First-principles data

BEEF-vdW on rev-vdW-DF2 geometries run on Si(110):H (1 H per topmost Si), ordered monolayer of the alkyne C6H10 (Si-H* + R-C≡CH → Si-CH=CHR*, R = butyl) (remark: not checked against measurements; a small difference, which magnifies errors) finished: reaction energy ΔEr per molecule inserted into the monolayer (from 3.19 to 4.79 molecules/nm², negative if downhill) = -2.0 eV
optB88-vdW on rev-vdW-DF2 geometries run on bare Re(0001), ordered monolayer of the carboxylic acid C7H6O2 (R-COOH → RCOO* + ½ H2, R = phenyl) (remark: not checked against measurements; a small difference, which magnifies errors; at one density or more, a ring has leant over, and binds through its carbons) finished: reaction energy ΔEr per molecule inserted into the monolayer (from 3.81 to 4.36 molecules/nm², negative if downhill) = -0.7 eV, reaction energy ΔEr per molecule inserted into the monolayer (from 4.36 to 5.08 molecules/nm², negative if downhill) = -3.6 eV
rev-vdW-DF2 run on unmodified gold (111), ordered monolayer of the sulfonic acid C12H26O3S (R-SO3H → RSO3* + ½ H2, R = dodecyl) (remark: not checked against measurements; without the herringbone reconstruction; a small difference, which magnifies errors) finished: reaction energy ΔEr per molecule inserted into the monolayer (from 3.43 to 3.92 molecules/nm², negative if downhill) = -1.0 eV, reaction energy ΔEr per molecule inserted into the monolayer (from 3.92 to 4.58 molecules/nm², negative if downhill) = -1.6 eV
r²SCAN+rVV10 on rev-vdW-DF2 geometries run on unmodified ruthenium (101̄0), ordered monolayer of the amine C4H11N (R-NH2 → RNH2*, R = butyl) (remark: not checked against measurements; a small difference, which magnifies errors) finished: reaction energy ΔEr per molecule inserted into the monolayer (from 3.49 to 4.36 molecules/nm², negative if downhill) = -1.2 eV
optB88-vdW on rev-vdW-DF2 geometries run on clean (001) surface of monoclinic ZrO₂, ordered monolayer of the amine C12H27N (R-NH2 → RNH2*, R = dodecyl) (remark: not checked against measurements; the surface may rebuild to a lower form; a small difference, which magnifies errors; at one density or more, includes a rearrangement of the surface) finished: reaction energy ΔEr per molecule inserted into the monolayer (from 2.48 to 3.73 molecules/nm², negative if downhill) = -2.9 eV
rev-vdW-DF2 run on unmodified silver (111), ordered monolayer of the amine C10H6F17N (R-NH2 → RNH2*, R = 1H,1H,2H,2H-perfluorodecyl) (remark: not checked against measurements; a small difference, which magnifies errors) finished: reaction energy ΔEr per molecule inserted into the monolayer (from 2.32 to 2.78 molecules/nm², negative if downhill) = -1.0 eV, reaction energy ΔEr per molecule inserted into the monolayer (from 2.78 to 3.47 molecules/nm², negative if downhill) = -1.2 eV
optB88-vdW on rev-vdW-DF2 geometries run on 4H-SiC(0001), with one OH on each top Si atom, ordered monolayer of the aminosilane C12H29NSi (O-H* + R-SiMe2(NMe2) → O-SiMe2R* + HNMe2, R = octyl) (remark: not checked against measurements; on the hexagonally stacked one of this polytype's two terraces; a small difference, which magnifies errors) finished: reaction energy ΔEr per molecule inserted into the monolayer (from 2.04 to 2.44 molecules/nm², negative if downhill) = 0.4 eV, reaction energy ΔEr per molecule inserted into the monolayer (from 2.44 to 3.05 molecules/nm², negative if downhill) = -1.5 eV
rev-vdW-DF2 run on unmodified iridium (111), ordered monolayer of the carboxylic acid C12H22O2 (R-COOH → RCOO* + ½ H2, R = undec-10-enyl) (remark: not checked against measurements; a thicker slab probably binds a little more strongly; a small difference, which magnifies errors) finished: reaction energy ΔEr per molecule inserted into the monolayer (from 3.93 to 4.49 molecules/nm², negative if downhill) = -1.8 eV, reaction energy ΔEr per molecule inserted into the monolayer (from 4.49 to 5.24 molecules/nm², negative if downhill) = -1.2 eV
r²SCAN+rVV10 on rev-vdW-DF2 geometries run on unmodified tungsten (110), ordered monolayer of the carboxylic acid C7H6O2 (R-COOH → RCOO* + ½ H2, R = phenyl) (remark: not checked against measurements; a small difference, which magnifies errors; at one density or more, a carboxylate has bent over, and binds through its carbon too; at one density or more, a ring has leant over, and binds through its carbons) finished: reaction energy ΔEr per molecule inserted into the monolayer (from 3.54 to 4.04 molecules/nm², negative if downhill) = -3.1 eV, reaction energy ΔEr per molecule inserted into the monolayer (from 4.04 to 4.72 molecules/nm², negative if downhill) = -2.3 eV
r²SCAN+rVV10 on rev-vdW-DF2 geometries run on bare ZrN(100), ordered monolayer of the carboxylic acid C9H18O2 (R-COOH → RCOO* + ½ H2, R = octyl) (remark: not checked against measurements; a small difference, which magnifies errors) finished: reaction energy ΔEr per molecule inserted into the monolayer (from 3.18 to 3.82 molecules/nm², negative if downhill) = -3.9 eV, reaction energy ΔEr per molecule inserted into the monolayer (from 3.82 to 4.77 molecules/nm², negative if downhill) = -3.8 eV
rev-vdW-DF2 run on bare tetragonal SrTiO3(001), SrO-ended, ordered monolayer of the amine C4H11N (R-NH2 → RNH2*, R = butyl) (remark: not checked against measurements; a small difference, which magnifies errors) finished: reaction energy ΔEr per molecule inserted into the monolayer (from 3.30 to 4.95 molecules/nm², negative if downhill) = -1.0 eV
rev-vdW-DF2 run on pristine MgO(100), ordered monolayer of the thiol C12H26S (R-SH → RS* + H*, R = dodecyl, H* on a surface anion) (remark: not checked against measurements; a small difference, which magnifies errors; at one density or more, protons moved, so the layer isn't quite the equation's product) finished: reaction energy ΔEr per molecule inserted into the monolayer (from 3.25 to 3.79 molecules/nm², negative if downhill) = -1.1 eV, reaction energy ΔEr per molecule inserted into the monolayer (from 3.79 to 4.55 molecules/nm², negative if downhill) = -1.7 eV
BEEF-vdW on rev-vdW-DF2 geometries run on clean rutile GeO₂ (110) surface, ordered monolayer of the carboxylic acid C13H26O2 (R-COOH → RCOO* + H*, R = dodecyl, H* on a surface anion) (remark: not checked against measurements; sensitive to the slab's thickness; a small difference, which magnifies errors; at one density or more, protons moved, so the layer isn't quite the equation's product) finished: reaction energy ΔEr per molecule inserted into the monolayer (from 3.74 to 4.20 molecules/nm², negative if downhill) = 1.8 eV
BEEF-vdW on rev-vdW-DF2 geometries run on clean rutile TiO₂ (110) surface, ordered monolayer of the phosphonic acid C4H11O3P (R-PO(OH)2 → RPO3H* + H*, R = butyl, H* on a surface anion) (remark: not checked against measurements; sensitive to the slab's thickness; a small difference, which magnifies errors; at one density or more, protons moved, so the layer isn't quite the equation's product) finished: reaction energy ΔEr per molecule inserted into the monolayer (from 2.61 to 3.49 molecules/nm², negative if downhill) = -1.4 eV
r²SCAN+rVV10 on rev-vdW-DF2 geometries run on bare CoSi2(111), ending in a Si-Co-Si trilayer, ordered monolayer of the amine C6H7N (R-NH2 → RNH2*, R = phenyl) (remark: not checked against measurements; a small difference, which magnifies errors; at one density or more, not every molecule is bonded to the surface) finished: reaction energy ΔEr per molecule inserted into the monolayer (from 3.28 to 4.10 molecules/nm², negative if downhill) = -0.7 eV
optB88-vdW on rev-vdW-DF2 geometries run on clean rutile SnO₂ (110) surface, ordered monolayer of the phosphonic acid C11H25O4P (R-PO(OH)2 → RPO3H* + H*, R = 11-hydroxyundecyl, H* on a surface anion) (remark: not checked against measurements; sensitive to the slab's thickness; a small difference, which magnifies errors; at one density or more, a proton has passed between the heads, so the equation gives their average form; at one density or more, protons moved, so the layer isn't quite the equation's product) finished: reaction energy ΔEr per molecule inserted into the monolayer (from 2.33 to 3.11 molecules/nm², negative if downhill) = -3.7 eV
BEEF-vdW on rev-vdW-DF2 geometries run on unmodified niobium (110), ordered monolayer of the amine C8H19N (R-NH2 → RNH2*, R = octyl) (remark: not checked against measurements; a small difference, which magnifies errors) finished: reaction energy ΔEr per molecule inserted into the monolayer (from 3.72 to 4.34 molecules/nm², negative if downhill) = -1.7 eV, reaction energy ΔEr per molecule inserted into the monolayer (from 4.34 to 5.21 molecules/nm², negative if downhill) = 0.1 eV
r²SCAN+rVV10 on rev-vdW-DF2 geometries run on unmodified copper (110), ordered monolayer of the carboxylic acid C7H6O2 (R-COOH → RCOO* + ½ H2, R = phenyl) (remark: not checked against measurements; a thicker slab binds a little more weakly; a small difference, which magnifies errors) finished: reaction energy ΔEr per molecule inserted into the monolayer (from 3.19 to 3.72 molecules/nm², negative if downhill) = -1.4 eV, reaction energy ΔEr per molecule inserted into the monolayer (from 3.72 to 4.46 molecules/nm², negative if downhill) = -2.1 eV
r²SCAN+rVV10 on rev-vdW-DF2 geometries run on unmodified titanium (0001), ordered monolayer of the phosphonic acid C8H19O3P (R-PO(OH)2 → RPO3H* + ½ H2, R = octyl) (remark: not checked against measurements; r2SCAN+rVV10's magnetism here may be an artefact; a small difference, which magnifies errors; at one density or more, a packing with broken molecules is lower, so the layer may not last; at one density or more, without spin, though the layer may be magnetic; at one density or more, a packing that reacted further is lower, so the layer may not last) finished: reaction energy ΔEr per molecule inserted into the monolayer (from 3.37 to 3.85 molecules/nm², negative if downhill) = -4.2 eV
optB88-vdW on rev-vdW-DF2 geometries run on bare Al(111), ordered monolayer of the phosphonic acid C10H6F17O3P (R-PO(OH)2 → RPO3H* + ½ H2, R = 1H,1H,2H,2H-perfluorodecyl) (remark: not checked against measurements; a thicker slab binds a little more weakly; a small difference, which magnifies errors) finished: reaction energy ΔEr per molecule inserted into the monolayer (from 2.42 to 2.90 molecules/nm², negative if downhill) = -4.2 eV, reaction energy ΔEr per molecule inserted into the monolayer (from 2.90 to 3.63 molecules/nm², negative if downhill) = -3.2 eV
optB88-vdW on rev-vdW-DF2 geometries run on unmodified tantalum (110), ordered monolayer of the phosphonic acid C8H19O3P (R-PO(OH)2 → RPO3* + H2, R = octyl) (remark: not checked against measurements; a small difference, which magnifies errors) finished: reaction energy ΔEr per molecule inserted into the monolayer (from 3.72 to 4.35 molecules/nm², negative if downhill) = -3.8 eV, reaction energy ΔEr per molecule inserted into the monolayer (from 4.35 to 5.21 molecules/nm², negative if downhill) = -3.0 eV
rev-vdW-DF2 run on pristine α-Al₂O₃(11̄02), ordered monolayer of the thiol C8H18S (R-SH → RS* + H*, R = octyl, H* on a surface anion) (remark: not checked against measurements; a small difference, which magnifies errors) finished: reaction energy ΔEr per molecule inserted into the monolayer (from 2.74 to 4.11 molecules/nm², negative if downhill) = -2.3 eV
rev-vdW-DF2 run on bare La₂O₃(0001) in its hexagonal polymorph, ordered monolayer of the amine C12H27N (R-NH2 → RNH2*, R = dodecyl) (remark: not checked against measurements; a small difference, which magnifies errors) finished: reaction energy ΔEr per molecule inserted into the monolayer (from 2.99 to 3.74 molecules/nm², negative if downhill) = -1.8 eV, reaction energy ΔEr per molecule inserted into the monolayer (from 3.74 to 4.99 molecules/nm², negative if downhill) = -0.1 eV